Simulation summary

At the r2SCAN level, a (100)-oriented HfAu5 surface (#12) (17.6 Å thick film) shows a work function of 4.92 eV. According to rVV10, an ultrathin sheet of Cu2SnCl6 (#148) (2-layer slab) has a CBM effective mass of 0.24 m₀. According to HSE06, a (100)-oriented CsNa2TaS4 surface (#121) (7.2 Å thick film) has a specific surface energy of 0.18 J m⁻². According to r²SCAN+D3(BJ)-ATM, Mg3Y3PdGa2 (#157) has a mean density of states in a window of roughly ±0.4 eV centred on EF of 0.667 states/eV per atom. According to PBEsol+DMFT, V_Sc[0] in ScNbSi (#129) (simulation box of 24 atoms) has a largest long-lived d-shell local moment in the paramagnetic state of 0.092 Bohr magnetons and a maximum instantaneous local moment of a d shell of 1.722 Bohr magnetons. According to HISS, In5Sn3 (#123) has a mean density of states in a window of roughly ±0.4 eV centred on EF of 0.426 states/eV per atom. According to r2SCAN, V_Mg[0] (site 4 of 7) in Mg14NiSn (#38) (simulation box of 32 atoms) has an average outward breathing displacement of the defect's nearest neighbours of -0.043 Å and a maximum host-atom displacement of 0.338 Å. According to WC, a neutral Mo vacancy (next to 1 Mo and 7 Nb) in Nb4Mo5 (P-3m1) (36-atom cell, Nb-rich) (remark: doubtful: it includes the strain energy of another functional's geometry) has an E_form of 3.18 eV. According to PBEsol, the (10-10) surface of NbFe3Ga2 (P-3m1) (7.1 Å film) has a magnetization M of 0.57 μ_B/atom. At the PBEsol level, TiNb2Ge6 (#21) shows a mean density of states in a window of roughly ±0.2 eV centred on EF of 0.292 states/eV per atom, an isotropic shear modulus μ (Hill approximation) of 115.4 GPa, a Young's modulus E in the Hill approximation of 275.3 GPa, a Poisson's ratio (Hill) of 0.193, a longitudinal wave velocity of the polycrystalline aggregate of 6.214 km s⁻¹ and a vt (polycrystal) of 3.832 km s⁻¹. At the PBEsol level, In_Pt[0] (next to 6 Ce and 3 In) in CePtIn (#189) (simulation box of 27 atoms) shows an average outward breathing displacement of the defect's nearest neighbours of 0.090 Å and a maximum host-atom displacement of 0.130 Å. At the PBEsol level, In3AlGaPAs4 (#5) shows a mixing enthalpy with respect to Imm2 In3Al2PAs4 and Imm2 In3Ga2PAs4 of 1.015 meV per atom. At the r2SCAN level, Zr6C2N3O (#12) shows a vt (polycrystal) of 4.717 km s⁻¹ and a ΘD (elastic) of 671.5 K. According to LDA+SOC, an ultrathin sheet of CdPSe2S (#12) (2-layer slab) has a CBM effective mass of 0.17 m₀. According to HSE06, a (110)-oriented Co2AgAl3 surface (#123) (6.0 Å thick film) has a mean density of states in a window of roughly ±0.2 eV centred on EF of 0.402 states/eV per atom. At the EAM (force field) level, W4Mo3 (#12) shows an isotropic shear modulus μ (Hill approximation) of 142.7 GPa, a Young's modulus E in the Hill approximation of 368.2 GPa, a Poisson's ratio (Hill) of 0.290, a longitudinal wave velocity of the polycrystalline aggregate of 5.617 km s⁻¹, a vt (polycrystal) of 3.054 km s⁻¹ and a ΘD (elastic) of 403.7 K. At the HSE06 level, Y2Sc2AlN5 (#12) shows a calculated bandgap of 1.27 eV. At the PBEsol level, the (010) surface of ScNiP (Pnma) (5.6 Å film) shows a mean density of states in a window of roughly ±0.2 eV centred on EF of 0.741 states/eV per atom. At the r2SCAN level, Al_As in Cu3AsTe4 (#31) (1 out of 4) shows a lattice constant a of 8.373 Å, a b-axis length of 7.227 Å, a unit cell dimension c of 6.954 Å, a mean dopant–neighbour distance over the 4 closest atoms of 2.627 Å and a change in average atomic volume of -0.553 %. According to PBEsol, Cs_Fr in Fr2LiAlF6 (#164) (1 out of 6) has a calculated max. energy gap near EF of 6.611 eV and a calculated energy gap between occupied and unoccupied states of 6.611 eV. According to r²SCAN+D3(BJ), Mg4La2PtAg (Amm2) has an enthalpy of formation of -0.48 eV/atom. According to SOGGA, Ga substituting for Si (site 2 of 2) in MgHgSi2As4 (I-4) (1 in 16) has a substitution energy of 0.35 eV. According to r2SCAN, a (101)-oriented W4Rh5Zn surface (#123) (10.9 Å thick film) has a mean density of states in a window of roughly ±0.2 eV centred on EF of 0.669 states/eV per atom. According to LDA, V_Nb[0] in aluminum orthoniobate (#216) (simulation box of 24 atoms) has a total spin magnetic moment of the cell of 5 Bohr magnetons and a maximum local spin moment of 0.669 Bohr magnetons.